First-principles data

Crystal, Space group, System, Method, Density of electronic states g(E) within roughly 0.2 eV on either side of the Fermi level [states/eV per atom]
PbCu7, I4/mmm, in the unit cell of Fe7Pb, LDA, 0.291